We ran r2SCAN+U on BaLaMn2O5 (P4/nmm) and found that its B_0 is 127 GPa.
We ran r2SCAN on Li3NbO3 (Pm) and found that its average volume per atom is 8.8 A^3/atom.